First-principles data

Formula  Theory  Formation energy referenced to the atom in crystalline Si [eV]  Reaction energy ΔE for the diffusion step [eV]  Migration barrier Em [eV]
Si diffusion step along the Si(I)-O-Si(IV) linkage at the Si(110)-SiO2 boundary strained by -0.1% (structure A, across 8, 135° Si-O-Si angle)  HSE06  2.75  1.34  1.94